crystal  space group  case  functional  remark  result
orthorhombic Pd2In(1 0 0) surface  Pnma  slab thickness = 11.3 Å  WC  -  DOS near EF (about ±0.2 eV) 0.400 states/eV per atom
tetragonal Sc2HfIr3(1 1 0) surface  P4/mmm  slab thickness = 8.8 Å  DFT-PBEsol  doubtful  DOS near EF (about ±0.2 eV) 0.693 states/eV per atom
orthorhombic WSnS4  Pmmn  two-dimensional (2D) nanosheet, number of layers: 3  r2SCAN+rVV10  -  DOS near EF (about ±0.2 eV) 0.251 states/eV per atom
hexagonal NbIrCo(11-20) surface  P63/mmc  slab thickness = 8.4 Å  DFT-PBEsol  -  DOS near EF (about ±0.2 eV) 0.896 states/eV per atom
tetragonal CeSbTe(1 0 1) surface  P4/nmm  slab thickness = 7.8 Å  DFT-PBEsol  -  DOS near EF (about ±0.2 eV) 3.085 states/eV per atom; spin polarisation in the vicinity of the Fermi level 93.48 %; largest single-site spin moment (m_max) 0.822 μ_B
Ni3Cu  R-3m  (11-20) surface, 4.9 Å film  DFT-r2SCAN  -  DOS near EF (about ±0.2 eV) 0.859 states/eV per atom; spin polarisation in the vicinity of the Fermi level -57.27 %; largest single-site spin moment (m_max) 0.903 μ_B
Cr2TeO6  -  slab model of the (001) surface, about 9 Å thick, with selenium in place of the outermost oxygen  DFT-HSE06  -  DOS near EF (about ±0.2 eV) 0.155 states/eV per atom; spin polarisation in the vicinity of the Fermi level 64.97 %; largest single-site spin moment (m_max) 2.602 μ_B
monoclinic TaMo2Se6  Cm  -  rVV10  -  DOS near EF (about ±0.2 eV) 0.425 states/eV per atom